First-principles data

Formula	Symmetry	System	lab value	Functional	Remark	Result
PtTl2Cl4Br2	No. 139	(101) facet, 22.8 Å thick film	-	HSE06	-	γ_surf 0.0 J m⁻²
ZrTa2Si2	P4/mbm	(100) surface, 10.3 Å film	-	SOGGA	-	calculated bandgap 0.0 eV
Ni	R-3m	(0001) surface, 12.0 Å film	-	r²SCAN	-	density of electronic states g(E) within roughly 0.2 eV on either side of the Fermi level 1.005 states/eV per atom; spin polarisation of the electronic states near the Fermi level -70.91 %; largest on-site spin moment 0.836 μB
PdRb2Br3I	No. 38	-	-	HSE06	-	B_0 9 GPa
Ti3Ir3SiGe2	P-62m	-	-	r²SCAN	-	density of electronic states g(E) within roughly 0.4 eV on either side of the Fermi level 0.633 states/eV per atom
Sn5La8P	No. 82	-	-	r²SCAN	-	density of electronic states g(E) within roughly 0.4 eV on either side of the Fermi level 0.659 states/eV per atom
SnPt2Y2	No. 127	-	-	N12	-	calculated bandgap 0.0 eV
NiMgSi	No. 129	neutral nickel antisite on the magnesium site (Ni_Mg), 48-atom supercell, elemental reference states	-	r²SCAN	-	formation energy 1.0 eV
CrB-type ScSi	Cmcm	substitutional sodium on the scandium site, site fraction 1/14	-	r2SCAN+SOC	doubtful: it includes the strain energy of another functional's geometry	substitutional energy 2.4 eV
RhNb	No. 51	(001) facet, 9.6 Å thick film	-	GGA-PBEsol	-	density of electronic states g(E) within roughly 0.2 eV on either side of the Fermi level 1.048 states/eV per atom
NbTaSi	-	(110)-cut slab, ~9 Å thick ({112} of the parent tetragonal lattice), outermost Ta replaced by Zr	-	GGA-PBEsol	-	density of electronic states g(E) within roughly 0.2 eV on either side of the Fermi level 0.843 states/eV per atom
ordered CuI0.25Cl0.75	No. 215	-	-	LDA	-	heat of formation -0.4 eV per atom
Sn4S7Te	Pm	neutral Sn vacancy (site 4 of 4), 24-atom cell, from the pure elements	-	r2SCAN+SOC	doubtful: it includes the strain energy of another functional's geometry	formation energy 3.4 eV
HfNbNiGe2	C2/m	Ti substituting for Hf, 1 in 6	-	SOGGA	doubtful: it includes the strain energy of another functional's geometry	substitutional energy 0.3 eV
ordered Hf0.8Ti0.2S0.2Se1.8	-	neutral titanium antisite on the hafnium site (Ti_Hf) (site 2 of 4) in a sheet, 30-atom simulation cell	-	LDA	-	VBM depth below vacuum 5.8 eV
V3B2	No. 127	gold substituting for vanadium (Au_V) (12-fold site), sublattice concentration 1/18	-	r²SCAN	-	substitutional energy 2.3 eV
CuRu3Ta2Ti2	No. 160	silver substituting for copper (Ag_Cu), sublattice concentration 1/4	-	PET-OMat-S (machine-learned potential)	-	substitutional energy 0.9 eV
AuPt3La4	No. 25	neutral gold antisite on the platinum site (Au_Pt) (site 3 of 3), 32-atom simulation cell	-	r2SCAN+SOC	-	density of electronic states g(E) within roughly 0.4 eV on either side of the Fermi level 0.721 states/eV per atom
Hf4ZrSe5Te5	P3m1	neutral Hf vacancy (site 2 of 4), 45-atom cell	-	r2SCAN+D3(BJ)	-	density of electronic states g(E) within roughly 0.4 eV on either side of the Fermi level 0.182 states/eV per atom
GaNi2Y	No. 166	-	-	GGA-PBEsol	without LO-TO splitting	maximum zone-center phonon frequency (no LO-TO splitting) 265 cm⁻¹
BiAgAuSe3	No. 11	(010) facet, 6.1 Å thick film	-	HSE06	doubtful: it includes the strain energy of another functional's geometry	γ_surf 0.2 J m⁻²
Mo2WPt12	I4/m	-	-	PET-MAD-S 1.6 (machine-learned potential)	-	B_0 250 GPa
alpha-iron sesquioxide	No. 167	-	saturation moment per atom 0.002 μB (α (hematite), in a saturating field, along perpendicular to [111], weak ferromagnetic moment of canted antiferromagnet)	HSEsol	-	total magnetic moment per atom 2.0 μB per atom
ordered AlP0.5As0.25Sb0.25	No. 82	neutral arsenic antisite on the antimony site (As_Sb), 40-atom supercell, elemental reference states	-	GGA-PBEsol	-	formation energy -0.7 eV